First-principles data

cubic Ta₂N₃
functional: r²SCAN
remark: the magnetic order is undecided
net magnetic moment μ: 0.06 Bohr magnetons per atom

MnGe2Se4 (space group Cm)
functional: r2SCAN+rVV10
net magnetic moment μ: 0.00 Bohr magnetons per atom

Sn₃La₆O₂ (space group #65)
functional: r2SCAN+rVV10
remark: the magnetic order is undecided
net magnetic moment μ: 0.25 Bohr magnetons per atom

GeSbTe₃ (space group #148)
functional: r2SCAN+rVV10
net magnetic moment μ: 0.00 Bohr magnetons per atom

IrMg₃La (space group #11)
functional: r2SCAN+rVV10
net magnetic moment μ: 0.00 Bohr magnetons per atom

defect chalcopyrite Ga₂ZnS₄
functional: r²SCAN
net magnetic moment μ: 0.00 Bohr magnetons per atom

ordered Hg₀.₂₅Cd₀.₇₅Se (space group #215)
functional: r2SCAN+rVV10
net magnetic moment μ: 0.00 Bohr magnetons per atom

Zn₇MoGe₈As₁₂P₄ (space group #1)
functional: r²SCAN
net magnetic moment μ: 0.00 Bohr magnetons per atom

Ti8ON4 (space group P-4m2)
functional: r²SCAN
net magnetic moment μ: 0.00 Bohr magnetons per atom

CoSiO₃ (space group #61)
functional: r²SCAN
net magnetic moment μ: 0.00 Bohr magnetons per atom

Hf2BBi (space group P63/mmc)
functional: GGA-PBEsol
net magnetic moment μ: 0.00 Bohr magnetons per atom

NdKO₂ (space group #166)
functional: r²SCAN
remark: 4f moments left out
net magnetic moment μ: 0.00 Bohr magnetons per atom

Al₇SbC₃₂N₁₆H₃₂Br₂₄ (space group #5)
functional: r2SCAN+D4
net magnetic moment μ: 0.00 Bohr magnetons per atom

MgSc₂O (space group #166)
functional: r2SCAN+rVV10
net magnetic moment μ: 0.00 Bohr magnetons per atom

LiKTe (space group #129)
functional: HSEsol
net magnetic moment μ: 0.00 Bohr magnetons per atom

fluorite-type In₂Pt
functional: r2SCAN+rVV10
net magnetic moment μ: 0.00 Bohr magnetons per atom